When an O atom (bonded to 4 In; 3.16 Å from the defect) at an O vacancy holding one H (charge +1; as H on metal; the missing O was bonded to 3 In; nearest metals In at 2.1 Å, In at 2.2 Å, In at 2.2 Å, In at 3.0 Å and In at 3.5 Å) in amorphous indium gallium zinc oxide with an atomic ratio of In:Ga:Zn = 4:1:1 is calculated with r2SCAN (remark: such values missed their lab check; a learned potential made the glass), the ¹⁷O quadrupolar coupling constant C_Q is 1.45 MHz and the asymmetry η_Q of the quadrupole coupling tensor is 0.66. We ran optB86b-vdW on r2SCAN geometries on Mg migration by the vacancy mechanism in HfC (Fm-3m) (on Hf's site, paired with a vacancy of Hf, rich limits set by the pure elements or spontaneous vacancies, ignoring other compounds) (remark: the same calculation in r2SCAN missed its lab check; a lower path may be missing; diffusion in real samples may be far faster) and found that its Hf-rich activation energy for diffusion via equilibrium vacancies is 11.73 eV and its C-rich activation energy for diffusion via equilibrium vacancies is 10.31 eV.